Task: estimate the DFT-PBEsol result for MnNi3S4 (space group P-43m) ((110) plane strained biaxially by -2.25%).
Answer: electronic DOS in a window of about ±0.2 eV centered on the Fermi energy 0.552 states/eV per atom, total energy per atom referenced to zero strain 6.519 meV/atom and average of the two in-plane principal stresses (tension taken as positive) -2.838 GPa